Calculated properties

TaLi3Se2Te2 in No. 8 by r2SCAN (remark: doubtful: it includes the strain energy of another functional's geometry) => energy relative to the ordered Cmm2 structure -0.008 meV per atom